| Formula | Symmetry | observed | Theory | Result |
|---|---|---|---|---|
| LiB (lithium monoboride) | P63/mmc | - | r2SCAN+rVV10 | ΔHf -0.2 eV atom⁻¹ |
| Mn2SnF12 | R-3 | - | r2SCAN+U | F2 release energy 2.15 eV per molecule; first-stage gravimetric F2 release capacity 8.3 % |
| Ca2MgFeSn2 | P4/nmm | - | r2SCAN | cell volume per atom 26 Å3/atom |
| LiRuF4 | I41md | - | r2SCAN | site magnetic moment (max.) 0.62 μB; spontaneous magnetization 0.00 T; lowest energy among non-FM spin configurations, referenced to FM -3 meV per magnetic atom |
| wurtzite barium oxide | - | BaO (Fm-3m): cohesive energy = 984 kJ/mol (heats of formation); BaO (cubic, Fm-3m): density = 5.992 g/cm³ (single crystal, 298 K) | PBE | ρ 4.84 g/cm3; E_compound − E_competing phases 10 meV/atom; energy of cohesion 5.01 eV atom⁻¹ |
| Ra2YPaO6 | I4/m | - | HSE06 | calculated lowest direct bandgap 5.60 eV; ρ 8.40 g/cm3 |
| Rb2CuFe(CN)6 | I4/mmm | - | r2SCAN | ρ 2.71 g/cm3; E_compound − E_competing phases 139 meV/atom; energy of cohesion 5.34 eV atom⁻¹ |
| SrLuCuSe3 | Cmcm | - | HSE06 | calculated Eg 1.9 eV |